{"formula": "YNi4Ga", "sg": "Cmmm, no. 65", "xc": "DFT-r2SCAN", "bulk modulus B [GPa]": 155}
{"formula": "Ca3SiO5", "sg": "R3m, no. 160", "xc": "DFT-r2SCAN", "shallow-donor binding energy in the hydrogenic effective-mass approximation [meV]": 68.08, "effective Bohr radius of a hydrogenic donor [angstrom]": 8.3, "static relative permittivity ε_r screening a point charge": 12.9}
{"formula": "YAg3Si2O7", "sg": "P6_3/m, no. 176", "xc": "DFT-r2SCAN", "bulk modulus B [GPa]": 106}
{"formula": "NaCl-type GdTe", "xc": "DFT-r2SCAN", "highest magnetic moment on any atom [Bohr magnetons]": 7.15, "magnetisation μ_0M [T]": 0.00, "modulus of the electron spin polarization P(E_F) [%]": 0.00, "magnetic energy difference ΔE = E_other − E_FM (lowest-energy other order) [meV per magnetic atom]": -55.1}
{"formula": "Ga2SiTe", "sg": "P-4m2", "xc": "DFT-PBEsol", "net magnetic moment μ [μB per atom]": 0.0}
{"formula": "Lu2Y2Zr3N8", "sg": "P4_12_12, no. 92", "xc": "DFT-HSE06", "calculated E_g (direct) [eV]": 1.81, "density ρ [g cm⁻³]": 7.29, "E_hull (compound itself excluded from the hull) [meV atom⁻¹]": 50}
{"formula": "Al2Se3 (100) surface", "sg": "Imm2, no. 44", "xc": "DFT-r2SCAN", "semilocal IP [eV]": 5.79, "semilocal EA [eV]": 3.77}
{"formula": "Hg4Cd5Se4S5", "sg": "C222, no. 21", "xc": "r²SCAN+rVV10", "density ρ [g cm⁻³]": 6.36, "E_hull (compound itself excluded from the hull) [meV atom⁻¹]": 38, "cohesive energy per atom [eV/atom]": 2.50}
{"formula": "ScTaN2", "sg": "P63/mmc", "case": "interstitial H", "xc": "DFT-r2SCAN", "E_bind (single H interstitial) [eV]": -1.61, "effective volume of one added hydrogen atom [Å3]": 2.9, "total magnetic moment of the cell with one extra H atom relative to the pristine cell [Bohr magnetons]": 0.00}
{"formula": "MgCo3Al8O16", "sg": "P-4m2, no. 115", "xc": "r²SCAN+U", "bulk modulus B [GPa]": 209}
{"formula": "PbMg8Si7F48", "sg": "R-3", "xc": "DFT-r2SCAN", "mean atomic volume [Å³/atom]": 11}
{"formula": "BaSrCaMgSi2O8 (11-20) surface", "sg": "P3m1, no. 156", "xc": "DFT-r2SCAN", "surface energy per unit area [J/m²]": 1.1}
{"formula": "CaPb2Bi2", "sg": "R-3m", "xc": "DFT-PBEsol", "density ρ [g cm⁻³]": 8.65, "E_hull (compound itself excluded from the hull) [meV atom⁻¹]": 80, "Fermi-level density of states [per eV per atom]": 0.12}
{"formula": "AgScHfSe2S2", "sg": "P4122", "case": "(001) surface", "xc": "DFT-r2SCAN", "surface energy per unit area [J/m²]": 0.6}
{"formula": "Cs2NaGdH2F4", "sg": "P-3m1, no. 164", "xc": "DFT-HSE06", "remark": "the magnetic order is undecided", "net magnetic moment μ [μB per atom]": 0.7}
{"formula": "Y11Ni60C6", "sg": "Im-3m, no. 229", "xc": "DFT-r2SCAN", "bulk modulus B [GPa]": 171}